Calculated properties

| Crystal | System | Method | Remark | ²⁹Si isotropic hf coupling (Axx + Ayy + Azz)/3 [MHz] | ²⁹Si anisotropic hyperfine parameter b (with A∥ = a + 2b) [MHz] |
|---|---|---|---|---|---|
| diamond cubic Si | selenium-vacancy complex (VSi–SeSi), charge -1, spin 1/2, about Cs symmetry, nucleus: Si with 4 Si at 2.36 Å, 4.08 Å from the atom with the most spin, mean of 2 alike | DD-PBE0 on HSE06 geometries | sensitive to the k-mesh; the isotropic part lacks core polarization | -15.9 | -2.01 |